Simulation summary

We ran r²SCAN+rVV10 on Cd2SnSiAsSb3 (space group P1) and found that its enthalpy of formation is -0.04 eV atom⁻¹.